DFT results

Pnma SrZnO2(001) on Pnma SrY2O4(100), fit 2 | r²SCAN+rVV10 | work of separation per unit area: 0.876 J m-2 | shortest interatomic distance across the interface: 1.96 Å | interfacial dipole: 1.06 eV
boron arsenate (100) grown on xenon(100) | r²SCAN+rVV10 | work of separation per unit area: 0.121 J m-2 | shortest interatomic distance across the interface: 3.46 Å | interfacial dipole: 0.0438 eV
titanium trialuminide (101) grown on SrSi6N8(010) | r²SCAN+rVV10 (remark: this method failed a lab check: work of separation) | work of separation per unit area: 2.67 J m-2
Hf5Si3(10-11) grown on niobium phosphide (101) | r²SCAN+rVV10 | work of separation per unit area: 3.54 J m-2 | shortest interatomic distance across the interface: 2.22 Å | contact potential difference V_CPD: -1.56 eV
palladium ditelluride (0001) grown on cadmium germanium arsenide (110) | r²SCAN+rVV10 (remark: this method failed a lab check: work of separation) | work of separation per unit area: 0.503 J m-2
cubic lanthanum aluminate (110) grown on Ca3PN(110) | r²SCAN+rVV10 | work of separation per unit area: 1.22 J m-2 | shortest interatomic distance across the interface: 2.17 Å | interfacial dipole: 1.57 eV
SrMg2Sb2(0001) grown on indium phosphide (110) | r²SCAN+rVV10 | work of separation per unit area: 0.802 J m-2 | shortest interatomic distance across the interface: 2.48 Å | interfacial dipole: -0.920 eV
gold(100) grown on CuAl(001) | r²SCAN+rVV10 | work of separation per unit area: 3.18 J m-2 | shortest interatomic distance across the interface: 2.54 Å | contact potential difference V_CPD: 1.13 eV
aluminum(100) grown on YGe3(010) | r²SCAN+rVV10 | work of separation per unit area: 2.18 J m-2 | shortest interatomic distance across the interface: 3.16 Å | contact potential difference V_CPD: 1.51 eV
tin(100) grown on YCo5(10-10), fit 2 | r²SCAN+rVV10 | work of separation per unit area: 2.60 J m-2 | shortest interatomic distance across the interface: 2.63 Å | contact potential difference V_CPD: -0.751 eV
zinc phosphide (100) grown on aluminum phosphide (110) | r²SCAN+rVV10 | work of separation per unit area: 1.93 J m-2 | shortest interatomic distance across the interface: 2.31 Å | interfacial dipole: -0.0103 eV
Si3Ge(110) [diamond structure (100)] grown on zinc oxide (11-20) | r²SCAN+rVV10 | work of separation per unit area: 2.71 J m-2 | shortest interatomic distance across the interface: 1.63 Å | interfacial dipole: -0.0356 eV
R-3m Bi(0001) on P-3c1 Mg4Ta2O9(0001) | r²SCAN+rVV10 (remark: this method failed a lab check: work of separation) | work of separation per unit area: 0.371 J m-2
zinc tin phosphide (110) grown on germanium(110) | r²SCAN+rVV10 | work of separation per unit area: 2.19 J m-2 | shortest interatomic distance across the interface: 2.35 Å | interfacial dipole: -0.0108 eV
barium oxide (100) grown on calcium zirconate (010) | r²SCAN+rVV10 | work of separation per unit area: 2.56 J m-2 | shortest interatomic distance across the interface: 2.16 Å | interfacial dipole: -2.27 eV
tantalum nitride (11-20) [P-6m2] grown on zinc-blende boron nitride (110) | r²SCAN+rVV10 (remark: this method failed a lab check: work of separation) | work of separation per unit area: 2.15 J m-2